First-principles data

formula	symmetry	system	functional	result
Ba2CaNbO6	C2/m	-	DFT (r2SCAN)	D(E) averaged from about 0.2 eV below to about 0.2 eV above EF 0.927 states/eV per atom
anti-CdI2-type dititanium oxide	-	-2% uniaxial strain along [1-100]	DFT (LDA)	D(E) averaged from about 0.2 eV below to about 0.2 eV above EF 0.367 states/eV per atom; average Fermi velocity 3.765 10⁵ m/s; strain-induced change in total energy 4.156 meV/atom; applied uniaxial stress (σ > 0 for tension) -5.710 GPa
Zr3NbZn2	P4/mmm	-	r²SCAN-L	D(E) averaged from about 0.2 eV below to about 0.2 eV above EF 0.934 states/eV per atom
AlIn2Te2S2	Cm	-	HISS	D(E) averaged from about 0.2 eV below to about 0.2 eV above EF 0.229 states/eV per atom